{"compound": "Au₄AgCu₂", "space_group": "#55", "method": "r2SCAN", "volume-normalised absorption cross-section of a small spherical particle in water over 400–700 nm [μm²/μm³]": 26, "volume-normalised absorption cross-section of a small spherical particle in water over 700–1350 nm [μm²/μm³]": 2.7}
{"compound": "Ga₃Au₂Mg₈", "space_group": "#65", "method": "r2SCAN", "colour parameter L*": 89, "a* (CIELAB colour)": 0.00, "CIE b*": 7, "C* value in CIELAB color space": 7}
{"compound": "ReY₂B₆", "space_group": "#55", "method": "r2SCAN", "ε1 at 633 nm": 11, "imaginary part of the relative permittivity at 633 nm": 12}
{"compound": "La3Cu4Ag2", "space_group": "C2/m", "method": "r2SCAN", "number of electrons in occupied 5d states per La atom": 2.3, "EF-referenced center of mass of the occupied La 5d partial DOS [eV]": -2.14, "number of electrons in occupied 4f states per La atom": 0.2, "EF-referenced center of mass of the occupied La 4f partial DOS [eV]": -1.82, "number of electrons in occupied 3d states per Cu atom": 9.7, "EF-referenced center of mass of the occupied Cu 3d partial DOS [eV]": -3.02}
{"compound": "RhMoTiZr", "space_group": "#99", "method": "r2SCAN", "bare intraband plasma frequency ħω_p [eV]": 4.55, "minimum unscreened plasma energy over polarizations [eV]": 4.24, "energy of the lowest-lying plasmon [eV]": 11.29, "solar absorptivity of the opaque material [%]": 37, "T_vis of a 10 nm film [%]": 17, "hyperbolic spectral bandwidth Δ(ħω) [eV]": 0.00}
{"compound": "Sr₅Sb₂O₂", "space_group": "#46", "method": "r²SCAN+rVV10", "average Bader volume of Sr [Å3]": 20.7, "average Bader volume of Sb [Å3]": 58.7, "average Bader volume of O [Å3]": 20.7}
{"compound": "MnNiTe", "space_group": "#216", "method": "r²SCAN + SOC", "spin-only saturation magnetization μ₀M_s [T]": 1.08}
{"compound": "C₁₇H₁₈N₂O₃", "space_group": "#2", "method": "r²SCAN+rVV10", "number of electrons in occupied 2p states per C atom": 2.8, "barycentre of the filled part of the C 2p band referenced to the valence band edge Ev [eV]": -4.39, "number of electrons in occupied 1s states per H atom": 0.7, "barycentre of the filled part of the H 1s band referenced to the valence band edge Ev [eV]": -5.36, "number of electrons in occupied 2p states per O atom": 4.5, "barycentre of the filled part of the O 2p band referenced to the valence band edge Ev [eV]": -3.16}